Calculated properties

interstitial C near the interface between nitrided SiO2 and the (11-20) face of 4H-SiC, 0.9 Å into the 4H-SiC from interface 2, bonded to 1 O at charge +2, bonded to 1 N + 3 Si at charge -2 by HISS (remark: one site in one model; not converged with the cell's size; its depth differs with its charge; the same calculation in HSE06 missed its lab check) => U_eff = E(q+1) + E(q−1) − 2E(q) at q = +1 0.69 eV